First-principles data

formula & space group & system & functional & remark & result \\
\hline
rhombohedral TaTiC$_{2}$ & R$\bar{3}$m & (11$\bar{2}$0) face, 9.3 Å thin film & DFT-PBE & - & DOS near E$_{F}$ (about ±0.2 eV) 0.372 states/eV per atom \\
monoclinic Mo$_{2}$W$_{5}$ & C2/m & (110) face, 8.6 Å thin film & MS2 & - & DOS near E$_{F}$ (about ±0.2 eV) 0.829 states/eV per atom \\
orthorhombic PtTiSi$_{2}$ & Pmc2$_{1}$ & - & DFT-PBE & - & DOS near E$_{F}$ (about ±0.2 eV) 0.445 states/eV per atom; Hill-averaged shear modulus G$_{H}$ 37.75 GPa; VRH Young's modulus 104.3 GPa; Poisson's ratio ν$_{H}$ in the Hill approximation 0.382; polycrystalline longitudinal sound velocity 4.884 km/s; speed of sound (shear waves, polycrystal) 2.134 km/s \\
monoclinic Ag$_{2}$Li & P2/m & (001) face, 6.7 Å thin film & DFT-r2SCAN & doubtful & DOS near E$_{F}$ (about ±0.2 eV) 0.320 states/eV per atom \\
L12 PtFe$_{3}$ & Pm$\bar{3}$m & (111) face, 8.5 Å thin film & WC & - & DOS near E$_{F}$ (about ±0.2 eV) 1.234 states/eV per atom; degree of spin polarisation around E$_{F}$ -55.23 %; maximum site-projected spin moment 2.796 μB \\
CoPt & C2/m & (001) surface, 4.4 Å film & DFT-PBEsol & - & DOS near E$_{F}$ (about ±0.2 eV) 1.196 states/eV per atom; degree of spin polarisation around E$_{F}$ -70.44 %; maximum site-projected spin moment 1.968 μB \\
trigonal NiCo$_{2}$Si$_{6}$ & P$\bar{3}$m1 & (11$\bar{2}$0) face, 3.8 Å thin film & DFT-PBEsol & - & DOS near E$_{F}$ (about ±0.2 eV) 0.517 states/eV per atom \\
orthorhombic Fe$_{2}$MoB$_{4}$ & Immm & (001) face, 12.5 Å thin film & DFT-PBEsol & - & DOS near E$_{F}$ (about ±0.2 eV) 0.511 states/eV per atom; degree of spin polarisation around E$_{F}$ -47.68 %; maximum site-projected spin moment 1.619 μB \\
In & I4/mmm & (100) surface, 15.4 Å film & DFT (LDA) & doubtful & DOS near E$_{F}$ (about ±0.2 eV) 0.382 states/eV per atom \\
orthorhombic PdPtGe$_{2}$ & Pmn2$_{1}$ & (010) face, 17.2 Å thin film & DFT-PBE & - & DOS near E$_{F}$ (about ±0.2 eV) 0.385 states/eV per atom \\
tetragonal NiCoHfSi$_{2}$ & I$\bar{4}$m2 & - & DFT-PBE & - & DOS near E$_{F}$ (about ±0.2 eV) 0.596 states/eV per atom; degree of spin polarisation around E$_{F}$ 2.12 %; maximum site-projected spin moment 0.503 μB \\
hcp Hf & P63/mmc & (10-10) surface, 11.0 Å film & DFT-PBEsol & - & DOS near E$_{F}$ (about ±0.2 eV) 1.274 states/eV per atom \\
VN & P63mc & (11-20) surface, 4.5 Å film & DFT-PBEsol & - & DOS near E$_{F}$ (about ±0.2 eV) 0.676 states/eV per atom \\
monoclinic ordered ZrSi$_{0.5}$Ge$_{0.5}$ & P2$_{1}$/m & (010) face, 7.7 Å thin film & DFT-r2SCAN & - & DOS near E$_{F}$ (about ±0.2 eV) 0.453 states/eV per atom \\
tetragonal SnSb (tin antimonide) & I$\bar{4}$m2 & (100) face, 6.0 Å thin film & DFT-PBEsol & - & DOS near E$_{F}$ (about ±0.2 eV) 0.514 states/eV per atom \\
monoclinic WNbGe$_{2}$Si$_{2}$ & Cm & (010) face, 9.8 Å thin film & DFT-PBEsol & - & DOS near E$_{F}$ (about ±0.2 eV) 0.505 states/eV per atom \\
B20 manganese monogermanide & - & (001) face, 4.7 Å thin film & DFT-PBEsol & doubtful & DOS near E$_{F}$ (about ±0.2 eV) 0.605 states/eV per atom \\
Cu$_{6}$Ni & - & slab model of the (001) surface, approx. thickness: 8 Å, orientation: {311} (parent cubic basis), substitution: Ru for outermost Cu & DFT-PBEsol & - & DOS near E$_{F}$ (about ±0.2 eV) 1.343 states/eV per atom; degree of spin polarisation around E$_{F}$ -25.90 %; maximum site-projected spin moment 0.494 μB \\
orthorhombic WV & Cmmm & - & DFT-PBEsol & - & DOS near E$_{F}$ (about ±0.2 eV) 0.868 states/eV per atom; Fermi velocity averaged over the Fermi surface 5.021 10⁵ m/s \\
tetragonal ordered CdS$_{0.5}$Se$_{0.5}$ & P4/nmm & (100) face, 10.0 Å thin film & DFT (LDA) & - & DOS near E$_{F}$ (about ±0.2 eV) 0.079 states/eV per atom \\
cubic Ru$_{2}$CrLi & Fm$\bar{3}$m & (110) face, 8.2 Å thin film & DFT-PBE & doubtful & DOS near E$_{F}$ (about ±0.2 eV) 1.008 states/eV per atom \\
rhombohedral GaInSe$_{3}$ & R3c & - & DFT-r2SCAN & doubtful & DOS near E$_{F}$ (about ±0.2 eV) 0.019 states/eV per atom \\
HfSiTe & P4/nmm & (100) surface, 7.3 Å film & DFT-r2SCAN & doubtful & DOS near E$_{F}$ (about ±0.2 eV) 0.304 states/eV per atom \\
ZrSi2 & - & (001) film, about 9 Å thick & DFT-PBEsol & - & DOS near E$_{F}$ (about ±0.2 eV) 0.380 states/eV per atom \\
C54 titanium digermanide & Fddd & (100) face, 3.7 Å thin film & DFT (LDA) & - & DOS near E$_{F}$ (about ±0.2 eV) 0.724 states/eV per atom \\
fluorite-type cobalt disilicide & Fm$\bar{3}$m & - & DFT-PBE & - & DOS near E$_{F}$ (about ±0.2 eV) 0.338 states/eV per atom; Fermi velocity averaged over the Fermi surface 7.593 10⁵ m/s \\
tetragonal LuNi$_{2}$B$_{2}$C (lutetium nickel borocarbide) & I4/mmm & (100) face, 3.4 Å thin film & DFT-PBE & - & DOS near E$_{F}$ (about ±0.2 eV) 0.515 states/eV per atom \\
D03 W$_{3}$Ta & - & (110) face, 9.0 Å thin film & DFT-PBEsol & - & DOS near E$_{F}$ (about ±0.2 eV) 0.730 states/eV per atom \\
WMo2 & - & (010) film, about 9 Å thick ({110} on the underlying cubic axes), with Ru for the outermost Mo & DFT (LDA) & - & DOS near E$_{F}$ (about ±0.2 eV) 1.168 states/eV per atom \\
trigonal AlWN$_{2}$ & P3m1 & (11$\bar{2}$0) face, 4.5 Å thin film & DFT-PBE & - & DOS near E$_{F}$ (about ±0.2 eV) 0.236 states/eV per atom \\
rhombohedral Cd$_{2}$NF & R$\bar{3}$m & (11$\bar{2}$0) face, 5.2 Å thin film & DFT (LDA) & - & DOS near E$_{F}$ (about ±0.2 eV) 0.492 states/eV per atom \\
rhombohedral Ba$_{2}$N (dibarium nitride) & R$\bar{3}$m & (11$\bar{2}$0) face, 9.9 Å thin film & DFT-PBEsol & - & DOS near E$_{F}$ (about ±0.2 eV) 0.449 states/eV per atom \\